First-principles data

1. OH* on Cl-precovered Rh(111), 6.0 Cl nm⁻², supercell area of 1.01 nm²: rev-vdW-DF2 (remark: this method missed its lab check on clean surfaces) formation energy with H$_{2}$O(g) and H$_{2}$(g) as reference states 0.33 eV, shift in adsorption energy vs. the clean surface (positive if weaker) 0.35 eV
2. CH2CH adsorbed on Ru(10-15): r2SCAN+rVV10//rev-vdW-DF2 (remark: the same calculation in rev-vdW-DF2 missed its lab check) formation energy with CH$_{4}$(g) and H$_{2}$(g) as reference states 1.18 eV
3. Mo(N(CH3)2)3 adsorbed on Si-terminated tetragonal MoSi2(112) precovered with 14.5 Si per nm², 1.65 nm² cell: optB88-vdW//rev-vdW-DF2 (remark: the same calculation in rev-vdW-DF2 missed its lab check on clean surfaces; the surface itself rearranges; an adsorbed state may be short-lived; the search may have missed a lower arrangement of the layer) formation energy ΔE$_{f}$ with respect to solid molybdenum and gaseous CH$_{4}$, NH$_{3}$ and H$_{2}$ 4.63 eV, shift in adsorption energy vs. the clean surface (positive if weaker) 1.86 eV
4. adsorbed cyclo[CCH$_{2}$CHCHCHCHCHCH] on the Si-terminated PtSi(011) surface (axes b < a < c): rev-vdW-DF2 (remark: this method missed its lab check) formation energy with CH$_{4}$(g) and H$_{2}$(g) as reference states 7.97 eV
5. V_O near the a-HfO$_{2}$/a-InGaZn$_{4}$O$_{7}$ interface, site with 1 Hf, 1 In and 2 Zn neighbors in amorphous InGaZn$_{4}$O$_{7}$, 0.9 Å away from interface 2, electron chemical potential at the a-InGaZn$_{4}$O$_{7}$ VBM, with respect to O$_{2}$ molecules: HISS (remark: one site in one model; not checked against measurements) ΔE$_{f}$, charge state +1 1.71 eV, ΔE$_{f}$, charge state 0 3.91 eV
6. Mo((CH$_{3}$)$_{3}$CN) on the Mo(110) surface: optB88-vdW//rev-vdW-DF2 (remark: the same calculation in rev-vdW-DF2 missed its lab check; a bond is so stretched that an adsorbate may be little more than its pieces; a ligand is bound by another atom than usual) formation energy ΔE$_{f}$ with respect to solid molybdenum and gaseous CH$_{4}$, NH$_{3}$ and H$_{2}$ 1.74 eV
7. cyclo[CCH2CH2CHCHCH2CH2CH] adsorbed on Ir(111) precovered with 5.0 O per nm², supercell area of 1.61 nm²: r2SCAN+rVV10//rev-vdW-DF2 (remark: the same calculation in rev-vdW-DF2 missed its lab check on clean surfaces) formation energy with CH$_{4}$(g) and H$_{2}$(g) as reference states 6.98 eV
8. CH2CHN adsorbed on Al/Ni-terminated NiAl(110): optB88-vdW//rev-vdW-DF2 (remark: the same calculation in rev-vdW-DF2 missed its lab check) reaction energy to form it from the gases CH$_{4}$, NH$_{3}$ and H$_{2}$ 2.18 eV
9. Ti(cyclo[CCHCHCHCH])Cl3 adsorbed on N/Ti-terminated TiN(100): rev-vdW-DF2 (remark: this method missed its lab check) formation energy ΔE$_{f}$ with respect to solid titanium and gaseous CH$_{4}$, HCl and H$_{2}$ -1.46 eV
10. SiCl2N(C(CH3)(NCH3))(CH3) adsorbed on Ru/Si-terminated CsCl-type RuSi(110): r2SCAN+rVV10//rev-vdW-DF2 (remark: the same calculation in rev-vdW-DF2 missed its lab check) E$_{f}$ vs. CH$_{4}$(g), NH$_{3}$(g), SiH$_{4}$(g), HCl(g) and H$_{2}$(g) 0.71 eV
11. COOH adsorbed on the Al/Ir-terminated IrAl(110) surface: RPBE//rev-vdW-DF2 (remark: the same calculation in rev-vdW-DF2 missed its lab check) reaction energy to form it from the gases H$_{2}$O, CH$_{4}$ and H$_{2}$ 1.60 eV
12. C2 adsorbed on the Al-terminated RuAl(100) surface: r2SCAN+rVV10//rev-vdW-DF2 (remark: the same calculation in rev-vdW-DF2 missed its lab check) formation energy with CH$_{4}$(g) and H$_{2}$(g) as reference states 4.26 eV
13. CH3CCHC(CH3)O adsorbed on Al/Co-terminated CoAl(110): RPBE//rev-vdW-DF2 (remark: the same calculation in rev-vdW-DF2 missed its lab check) reaction energy to form it from the gases CH$_{4}$, H$_{2}$O and H$_{2}$ 6.14 eV
14. CH$_{3}$C(N)NC(CH$_{2}$)CH$_{2}$* on the Ni-terminated δ-Ni$_{2}$Si(100) surface (axes b < a < c): RPBE//rev-vdW-DF2 (remark: the same calculation in rev-vdW-DF2 missed its lab check) reaction energy to form it from the gases CH$_{4}$, NH$_{3}$ and H$_{2}$ 7.35 eV
15. F at an interstitial site in amorphous In-Ga-Zn oxide (In:Ga:Zn = 2:3:1 at. ratio), fluoride site at q = -1, bond lengths F–Ga 1.88 Å and F–Zn 1.97 Å, E$_{F}$ at the CBM, referenced to ½F$_{2}$: HISS (remark: a learned potential made the glass; not checked against measurements; one site in one model; includes a lasting rearrangement of the glass) ΔE$_{f}$ (charge -1) -3.08 eV
16. F on O's site in amorphous InGaZnO4 (cooled at 3 K/ps), at an O site originally bonded to Ga at 1.82 Å, Zn at 1.91 Å, In at 2.07 Å, Fermi level at the conduction band minimum, against ½F2 and ½O2: HSE06 hybrid DFT (remark: a learned potential made the glass; not checked against measurements; one site in one model) ΔE$_{f}$ (charge +1) -0.15 eV
17. SiHN(CH$_{3}$)$_{2}$ adsorbed on the Si-terminated TaSi$_{2}$(10-12) surface: optB88-vdW//rev-vdW-DF2 (remark: the same calculation in rev-vdW-DF2 missed its lab check) ΔE$_{form}$ (ref. CH$_{4}$(g), NH$_{3}$(g), SiH$_{4}$(g), H$_{2}$(g)) 0.32 eV
18. CH$_{3}$NH/θ-CuAl$_{2}$(001) (Al-terminated): optB88-vdW//rev-vdW-DF2 (remark: the same calculation in rev-vdW-DF2 missed its lab check) reaction energy to form it from the gases CH$_{4}$, NH$_{3}$ and H$_{2}$ -0.33 eV
19. Ta(CH$_{3}$)$_{2}$ on N-terminated ε-TaN(10-11): RPBE//rev-vdW-DF2 (remark: the same calculation in rev-vdW-DF2 missed its lab check) E$_{form}$ (ref. Ta(s), CH$_{4}$(g), H$_{2}$(g)) 1.17 eV
20. cyclo[CH2CH2CH2CH2CH] adsorbed on Si-terminated TiSi(210) (axes b < c < a): optB88-vdW//rev-vdW-DF2 (remark: the same calculation in rev-vdW-DF2 missed its lab check) formation energy with CH$_{4}$(g) and H$_{2}$(g) as reference states 3.53 eV
21. CHCHCO adsorbed on Cu(111): r2SCAN+rVV10//rev-vdW-DF2 (remark: the same calculation in rev-vdW-DF2 missed its lab check) reaction energy to form it from the gases CH$_{4}$, H$_{2}$O and H$_{2}$ 5.53 eV
22. Zn(C$_{2}$H$_{5}$)$_{2}$F on W(110): rev-vdW-DF2 (remark: this method missed its lab check; an adsorbate has partly split; some starts fell apart, so it may be short-lived) formation energy ΔE$_{f}$ with respect to solid zinc and gaseous CH$_{4}$, HF and H$_{2}$ 0.94 eV
23. CH$_{3}$N(CH$_{2}$)CH$_{2}$CH$_{2}$N(CH$_{3}$)CH$_{3}$ adsorbed on the Co/Si-terminated CoSi(100) surface: optB88-vdW//rev-vdW-DF2 (remark: the same calculation in rev-vdW-DF2 missed its lab check) reaction energy to form it from the gases CH$_{4}$, NH$_{3}$ and H$_{2}$ 4.10 eV
24. SiHI$_{2}$ adsorbed on the Si-terminated NbSi$_{2}$(10-12) surface: r2SCAN+rVV10//rev-vdW-DF2 (remark: the same calculation in rev-vdW-DF2 missed its lab check; some starts fell apart, so it may be short-lived) reaction energy to form it from the gases HI, SiH$_{4}$ and H$_{2}$ -2.62 eV